Crystal	Symmetry	Case	Theory	Remark	Result
ullmannite-type BiIrSe	-	-	r2SCAN	-	computed largest energy gap near the Fermi level 0.793 eV; computed energy of the lowest unoccupied state relative to the highest occupied state 0.793 eV
NiCo₃Fe₃	#107	(110)-oriented surface, 3.5 Å film	PET-OMat-S (machine-learned potential)	-	γ_surf 2.48 J m-2
Ti₄C₂GeSn	#187	Mg atom occupying a Sn lattice site (Mg_Sn), 1 in 4	LDA	doubtful: it includes the strain energy of another functional's geometry	energy of substitution 0.50 eV
In₃PtSc₄	#123	(110)-oriented surface, 11.4 Å film	r²SCAN+SOC	-	N(E) within ~0.2 eV of E_F 0.655 states/eV per atom
Np2Se5	P42/nmc	(001) surface, 5.2 Å film	rVV10	doubtful	work function 4.51 eV
ZnO₂ (zinc peroxide)	#205	(001)-oriented surface, 7.3 Å film	r2SCAN	-	IP 5.39 eV
AgGaP2S6	C2	sheet, 1 layer	rVV10	-	CBM depth below vacuum 4.84 eV
AlCo₂Zr₂	#127	(100)-oriented surface, 13.7 Å film	r²SCAN+rVV10	-	N(E) within ~0.2 eV of E_F 0.785 states/eV per atom
Sn₂AlIn₂Mg	#72	-	HSE06	-	computed band gap 0.00 eV
U₂N₂Te	#164	neutral U vacancy (V_U), 30-atom cell	r2SCAN	-	N(E) within ~0.4 eV of E_F 0.785 states/eV per atom; spin polarization near the Fermi level 95.32 %; net μ_spin per cell 18 Bohr magnetons; largest local magnetic moment (spin contribution) 1.893 Bohr magnetons
RaSrS2	R-3m	As substituting for S, 1 in 14	sX-LDA	-	net μ_spin per cell 1 Bohr magnetons; largest local magnetic moment (spin contribution) 0.392 Bohr magnetons
Au₆Si	#123	Cu atom occupying an Au lattice site (Cu_Au) (site 2 of 3), 1 in 24	LDA	-	N(E) within ~0.4 eV of E_F 0.312 states/eV per atom
Mo₂V₃	#166	(11-20)-oriented surface, 6.3 Å film	PBEsol	-	work function 4.81 eV
Mg3NiIn3Ge2	P-62m	(10-10) surface, 18.8 Å film	OFR2	-	N(E) within ~0.2 eV of E_F 0.308 states/eV per atom
Ga₂PtIrBa	#129	neutral Ga vacancy (V_Ga) (5-fold site), 30-atom cell	LDA	-	N(E) within ~0.4 eV of E_F 0.528 states/eV per atom
CoScBN	#129	(100)-oriented surface, 9.9 Å film	r2SCAN	-	γ_surf 2.59 J m-2